According to DFT (PBEsol), the (001) surface of FeCo4Ni7 in P-1 (6.0 Å film) has a γ$_{surf}$ of 2.43 J m-2.
At the r2SCAN meta-GGA level, Ti$_5$Se$_4$(101) surface in I4/m (6.5-Å-thick slab) shows a γ$_{surf}$ of 1.38 J m-2.